Computed values

PET-OMat-S (machine-learned potential) run on Pt4ZrY (space group F-43m) finished: atomic volume = 18 Å^3/atom